Simulation summary

| crystal | system | theory | remark | effective piezoelectric coefficient d33,f of a clamped film along c [pm/V] |
|---|---|---|---|---|
| polar Pca2₁ ZrO2 with cation-site fractions of 3.12% Si and 3.12% Ce | mechanically free, single Zr30SiCeO64 SQS, monodomain, long axis as 1, polarization as 3, sign of P taken from the fluorite reference | HSE | not checked against measurements | -4.24 |